Task: estimate the HSE06 result for the (N_{O} + Ca_{Al}) complex in alpha-Al2O3 [R-3c, no. 167] (charge +1, spin 1/2, about C1 symmetry, nucleus: Al with 6 O at 1.80 to 2.03 Å, 3.47 Å from the atom with the most spin) (remark: this charge is never the stable one).
Answer: aluminum-27 nuclear quadrupole coupling eQV_zz/h -4.67 MHz, η 0.71, net spin within the atom's Voronoi cell 0.002 electrons, local s-channel spin population (PAW-sphere projection) -0.001 electrons and d-orbital spin population in the atom's PAW sphere 0.001 electrons

Q: What does HSE06 give for the (Nb_{Sn} + In_{Sn}) complex in cassiterite (SnO2) (lowest-energy configuration for each charge state) (remark: not checked against measurements)?
A: The V_rel (q = 0) is 1.9 Å^3, the strain derivative of the formation energy in charge state 0 under tensile biaxial strain in the (001) plane is -39 meV/% and the strain coefficient of the formation energy for uniaxial stress along [100], tension positive, charge state q = 0 is -8 meV/%.

Q: What does r2SCAN ΔSCF give for Cl on S's site next to Nb on W's site in 2H-WS2 [P63/mmc] (2H polytype, at the measured lattice, charge 0, atom: Cl with 2 W at 2.47 Å, 1 Nb at 2.50 Å and 4 S at 3.14 to 3.17 Å, part of the defect) (remark: such values missed their lab check, which had only other elements)?
A: The Cl 2p XPS chemical shift vs. Cl on the S site (q = +1) is -0.65 eV, the initial-state Cl 2p binding-energy shift with respect to the Cl_S defect with charge +1 is -0.72 eV and the final-state screening term in ΔE_B(Cl 2p) relative to Cl_S(q = +1) is 0.07 eV.

Task: estimate the RPBE//rev-vdW-DF2 result for the reaction TaCp(CO)4* + H* → Ta(CO)4* + CpH* on N-terminated ε-TaN(10-11) (remark: this method puts whole depositions too far uphill).
Answer: reaction energy with each species adsorbed separately -1.18 eV

Q: What does r2SCAN+rVV10 give for the reaction Ge-Se + H2S → Ge-SH + H-Se of one molecule with one Ge-Se bond in GeSe2 (amorphous) (for cleavage of one 2.4 Å bond selected for a low transition-state energy, where the attacked Ge has 4 Se neighbors and the departing Se has 2 Ge neighbors, with an Ge–Se–Ge angle of 81°) (remark: this method missed its lab check on reaction energies; a learned potential made the glass)?
A: The change in Gibbs free energy on reaction at 1 bar per gaseous species and 25 °C is 0.56 eV, the change in Gibbs free energy on reaction at 1 bar per gaseous species and 400 °C is 1.13 eV and the change in Gibbs free energy on reaction at 1 bar per gaseous species and 900 °C is 1.84 eV.

Task: estimate the r2SCAN molecular dynamics result for the recoil ejection of HfCl from the surface of monoclinic HfO2(-111), initially bare, with O replaced by 2 Cl at 1.5 per nm² (one trajectory at a recoil energy of 24.13 eV, collective outward-normal kick to HfCl including bridging ligands, 6 Hf-O, 1 Hf-Cl and 1 Cl-Hf surface bonds, Hf 2.49 Å below the highest atom, 1.31 nm² cell, 0 K).
Answer: HfCl2O2 desorption angle, measured from the normal as it comes clear 6 degrees, lateral KE of the ejected HfCl2O2 as it comes clear 0.05 eV, internal (rotational + vibrational) kinetic energy of the ejected HfCl2O2 as it comes clear 1.31 eV, slab kinetic energy as HfCl2O2 clears the surface 2.74 eV and max. displacement in the slab as the HfCl2O2 group gets clear 1.29 angstrom

Q: What does PBEsol give for gallium at the coincidence-lattice interface of copper (111) with the titanium-terminated (111) face of TiN (one impurity atom per 0.66 nm², near-coincidence match of 4:3 surface cells, in-plane rotation 30°, misfit accommodated by straining TiN -2.4% and -2.4%) (remark: the same calculation in r2SCAN missed its lab check; an idealized interface, with no sites tried inside the TiN; the conductor would break within itself first)?
A: The free-surface minus interface segregation energy per solute atom (Rice-Wang, negative = embrittling), with the solute on the Cu fracture surface is -0.17 eV.

Task: estimate the HSE06 on r2SCAN geometries result for an O atom (bonded to 1 In, 1 Ga and 1 Zn; 3.98 Å from the defect) at an O vacancy holding two H (charge 0; as two H on metals; the missing O was bonded to 2 In, 1 Ga and 1 Zn; nearest metals Zn at 1.7 Å, Ga at 2.0 Å, In at 2.8 Å, In at 2.8 Å and In at 3.2 Å) in amorphous In-Ga-Zn-O (In:Ga:Zn = 3:2:1) (remark: such values missed their lab check; a learned potential made the glass; includes a lasting rearrangement of the glass).
Answer: ¹⁷O QCC (C_Q) 5.67 MHz

Task: estimate the r2SCAN ΔSCF result for the (O_{i} + Y_{La}) complex in A-La2O3 (charge 0, on the O site with 6 La at 2.73 Å, atom: O with 1 O at 1.46 Å, 1 Y at 2.32 Å and 3 La at 2.49 to 3.12 Å, part of the defect) (remark: such values missed their lab check).
Answer: O 1s binding energy minus its site-averaged value in the defect-free lattice 2.78 eV, initial-state component of the O 1s XPS chemical shift, referenced to the mean of all oxygen sites in the defect-free crystal 2.35 eV and final-state relaxation contribution to the O 1s BE shift from the perfect-lattice O site average 0.43 eV

Q: What does RPBE give for silver impurity at the (11-23)[1-100] symmetric tilt boundary in hexagonal close-packed ruthenium (1 solute atom per 0.83 nm²) (remark: the same calculation in r2SCAN missed its lab check)?
A: The ΔE_seg for the most stable segregation site, bulk Ru substitutional reference (negative = attractive) is -1.19 eV.

Task: estimate the r2SCAN+rVV10 result for a bilayer of GaSe-type In2SeTe (Se-In-In-Te from the bottom) on GaSe-type In2SeTe (Te-In-In-Se from the bottom) midway between AbbA BccB and AbbA CaaC stacking (stacking order: bottom → top, anions: uppercase) (remark: not checked against measurements).
Answer: stacking energy relative to AbbA BccB 25.08 meV per unit cell and interlayer separation measured between the facing planes of atoms 3.205 angstrom

Task: estimate the HSE06 result for the Pt_{C} defect in cubic C [Fd-3m, no. 227] (charge -2, spin 1, about C3v symmetry, nucleus: Pt with 7 C at 1.89 to 2.52 Å, part of the defect and with the most spin) (remark: transition-metal guests' couplings missed their lab check; the ground state is unsure; much of the isotropic part may be the PAW potential's error; the orbital term is left out, and may be large).
Answer: smallest-magnitude principal ¹⁹⁵Pt HFCC -217 MHz, intermediate-magnitude principal value of the ¹⁹⁵Pt hyperfine tensor -217 MHz, largest-magnitude principal value of the ¹⁹⁵Pt hyperfine tensor -914 MHz and ¹⁹⁵Pt isotropic hyperfine coupling, core-polarization part -382 MHz